Simulation summary

Crystal	Space group	System	Method	Remark	Energy per 15-atom cell relative to the spin state with moments of up to 0.29 μB summing to 1.11 μB [eV]
Os2Al3	I4/mmm	free-standing 0.77 nm diameter [110] nanowire, 15 atoms per repeat, as Al9Os6, in a competing spin state with moments of up to 0.4 μB that sum to 2.35 μB	DFT (r2SCAN)	magnetic here, unlike the bulk, perhaps spuriously	0.005